According to r2SCAN, Mo replacing Al at the (101)[010] STGB in θ-CuAl2 (one solute atom per 0.92 nm²) (remark: not checked against measurements; a lower structure of the clean boundary exists) has an E_seg,min (from a substitutional site in bulk CuAl2, negative if bound) of -0.28 eV.